Simulation summary

Compound & Space group & Case & Theory & Remark & Result \\
\hline
SiTe2 & C2/c, #15 & temperature: 600, bands: hse06, carriers: holes, doping: 19 & AMSET without the carriers' screening of phonons (r²SCAN's bands fitted to HSE06's, without spin-orbit coupling) & - & p-type Seebeck coefficient S (10¹⁹ cm⁻³, 600 K, AMSET) 433 μV/K; AMSET power factor S²σ at optimal hole doping at 600 K 7.7 μW/(cm K²); p-type PF_max (AMSET, best axis, 600 K) 8.8 μW/(cm K²); AMSET p-type PF_best/PF_worst at 600 K and the optimal doping for the best axis 1.6; peak p-type ZT at 600 K with an assumed lattice thermal conductivity 0.40 \\
ZnBa3O4 & R-3c, #167 & temperature: 900, bands: hse06, carriers: holes, doping: 19 & r²SCAN's bands fitted to HSE06's (with spin-orbit coupling) & - & input bandgap (HSE06+SOC) 3.45 eV \\
Ca3Sb2O & Cmcm & - & r²SCAN+rVV10 & - & E_form -1.76 eV per atom \\
ZnHg2Se3 & Imm2, #44 & (100) surface plane & r²SCAN+rVV10 & - & surface energy σ 0.36 J/m^2 \\
Sr2HfS4 & Pbam & (201) surface & r²SCAN & - & surface energy σ 0.39 J/m^2 \\
MgAg2GeS4 & P-42m, #111 & - & strained cells' levels (r²SCAN, without spin-orbit coupling) & - & deformation potential constant E1 for electrons 2.5 eV \\
CoHf6Sb2 & P-62m, #189 & element: Co & r²SCAN, harmonic & - & r2SCAN wavenumber of the lowest Γ-point optical phonon (negative when imaginary) 86 1/cm; frequency of the top phonon branch at Γ at the r2SCAN level, ignoring LO-TO splitting 207 1/cm; lowest r2SCAN vibrational frequency among modes that double the unit cell (negative for an imaginary mode) 53 1/cm; most negative vibrational frequency with the r2SCAN meta-GGA (0 if all frequencies are real) 0 1/cm; maximum phonon wavenumber at the r2SCAN level 217 1/cm; average phonon frequency (r2SCAN) 129 1/cm \\
ScY2Te4 & C2/m, #12 & - & r²SCAN & - & T_vis (daylight, 200 nm thick film) 5 %; −ε1/ε2 at 555 nm 0.00; reflectance R at λ = 555 nm 30 %; difference in %R between polarizations (λ = 555 nm) 3 points \\
ZrCuSiAs-type ZnLaAsO & P4/nmm, #129 & - & r²SCAN & - & E_form -2.09 eV per atom \\
Ga3Co2Y & Cmcm, #63 & - & r²SCAN & - & volume 15.6 A^3/atom \\
SnMg3Cs2P4 & Cm, #8 & - & HSEsol & without LO-TO splitting & highest optical phonon frequency at Γ 368 1/cm \\
MnMo2B2 & P4/mbm, #127 & - & r²SCAN+DMFT at 600 K with a fixed double counting & - & T_vis of a 10 nm metal film from DMFT 18 %; Eg from paramagnetic DMFT optics 0.0 eV; DMFT optical spectral weight below 0.5 eV relative to band theory 63 %; absorption coefficient at a wavelength of 5000 nm from dynamical mean-field theory 32.1 per μm; 5000 nm optical reflectivity within DMFT 86 %; α_sol (flat surface, DMFT) 38.6 % \\
AlOs5Ti4 & P4/mmm, #123 & - & r²SCAN, from the Fermi surface & - & ⟨ωp⟩ 4.33 eV \\
TiSrTeO6 & P312, #149 & temperature: 300 & Boltzmann equation in PET-MAD, on a structure that the potential relaxed and DFT didn't & - & coherence fraction κC/κL at room temperature (MLIP, BTE) 3.00 %; MLIP-BTE ratio of four-phonon to total scattering for heat-conducting modes at room temperature 4.0 %; phonon mean-free-path at a normalised accumulated thermal conductivity of 0.5 at room temperature (Peierls–Boltzmann equation, ML interatomic potential) 27.1 nm; κph(300 K) along a from Boltzmann transport with a machine-learned force field 7.15 W m-1 K-1; BTE-calculated LTC along the b axis at room temperature using a machine-learning force field (MLFF) 7.15 W m-1 K-1; c-axis κ_lat at room temperature from Boltzmann transport with a machine-learned force field 3.92 W m-1 K-1 \\
Cu3RhCa2 & R-3m, #166 & - & r²SCAN & - & E_form -0.26 eV per atom \\
RbMgCO3F & P-62m, #189 & - & HSE06 & - & calculated minimum direct band gap 6.80 eV \\